First-principles data

- one I atom filling a monovacancy 2.5 Å beneath the Cu(110) surface: r²SCAN+rVV10 on rescaled rev-vdW-DF2 geometries (remark: the same calculation in rev-vdW-DF2 missed its lab check on pure metals; metastable, as a structure with a displaced host atom lies lower) substitution energy of I for Cu (I referenced to gas-phase HI minus ½ H2, Cu to solid Cu) 2.76 eV, solute segregation energy (zero at the corresponding site 3.7 Å deep, negative where this site is more stable) -0.08 eV